Crystal  Space group  Method  Result
C6H11NO3S  C2, monoclinic  r2SCAN+rVV10  hole effective mass m_h* at 10° from the (100) normal 8.3 m0; hole effective mass along b 15 m0; hole eff. mass (10° from c) 39 m0
Tl3LaSm2Te6  C2/m  r2SCAN+rVV10  m_h* (⊥ ab plane) 0.20 m0; hole effective mass along b 0.28 m0; hole effective mass along the a axis 0.28 m0
V3Tl2LiF12  R-3m, rhombohedral  r2SCAN+U  hole effective mass in the ab plane 3.7 m0
AuAgBr2  C2/m, monoclinic  r2SCAN+rVV10  hole effective mass along b 0.45 m0; effective mass of holes at 6° to the a-axis 1.1 m0; hole effective mass at 6° from the normal to the ab plane 2.7 m0